First-principles data

Ti-doped orthorhombic Pbcn HfO2 with 6.25% of cation sites doped, polar-phase (001) in-plane lattice, ε_∥ = -3%, this phase in its lowest-energy epitaxial orientation, single quasirandom Hf30Ti2O64 supercell | LDA (remark: not checked against measurements) | calculated band gap (counting any defect levels) 3.67 eV